At the PBE+D3(BJ) level, NbW3Se3STe4 (space group Pm) shows a ΔE_mix vs. Pm NbW3Se4Te4 and Pm NbW3S4Te4 of 3.152 meV per atom.